{"compound": "Pd4CuAl", "space_group": "Cmmm", "method": "r²SCAN", "mean atoms-in-molecules (AIM) basin volume for Pd [Å3]": 16.9, "mean atoms-in-molecules (AIM) basin volume for Cu [Å3]": 10.7, "mean atoms-in-molecules (AIM) basin volume for Al [Å3]": 5.7}
{"compound": "WF5", "space_group": "C2/c", "method": "r²SCAN+U+rVV10", "mean atoms-in-molecules (AIM) basin volume for W [Å3]": 9.5, "mean atoms-in-molecules (AIM) basin volume for F [Å3]": 13.9}
{"compound": "γ-FeO(OH)", "space_group": "Cmc21", "method": "r²SCAN+U+rVV10", "mean atoms-in-molecules (AIM) basin volume for Fe [Å3]": 7.7, "mean atoms-in-molecules (AIM) basin volume for O [Å3]": 13.8, "mean atoms-in-molecules (AIM) basin volume for H [Å3]": 1.5}
{"compound": "Tl2Cu2MnTe4", "space_group": "C2/m", "method": "r²SCAN+rVV10", "mean atoms-in-molecules (AIM) basin volume for Tl [Å3]": 29.2, "mean atoms-in-molecules (AIM) basin volume for Cu [Å3]": 14.2, "mean atoms-in-molecules (AIM) basin volume for Mn [Å3]": 13.2, "mean atoms-in-molecules (AIM) basin volume for Te [Å3]": 33.9}